## SrB2S4 (R-3)
r²SCAN results
remark: with a line 95% as strong at 329 cm⁻¹
dominant Raman peak position (120–400 cm⁻¹ window): 144 cm-1

## BiHg2BeF7 (Pc)
HSE06, of the electrons alone, at long wavelengths results
birefringence: 0.291
refr. index: 1.674

## trigonal V2MgCN2 (P-3m1, no. 164)
PBEsol, at 300 K with vibrations results
atomic volume at room temperature with phonon contributions (PBEsol): 9.05 Å3/atom

## RbTlS (P3m1)
r²SCAN results
ε_∞: 5.05
lowest zone-center optical phonon frequency: 63 cm-1
highest zone-centre vibrational frequency including the LO shift: 236 cm-1

## glauberite (Na2CaS2O8)
r²SCAN results
magnetic moment: 0.00 μ_B/atom

## trigonal Nb2ZnBa3O9 (P-3m1, no. 164)
r²SCAN results
V/N: 13.8 Å3/atom

## orthorhombic Ga2SrBr5F (P2_12_12_1, no. 19)
r²SCAN results
calculated density: 3.89 g/cm3
E_compound − E_competing phases: 53 meV atom⁻¹
cohesive energy (E_coh): 3.33 eV atom⁻¹

## tetragonal TcCePN (P4/nmm, no. 129)
r²SCAN results
V/N: 16.7 Å3/atom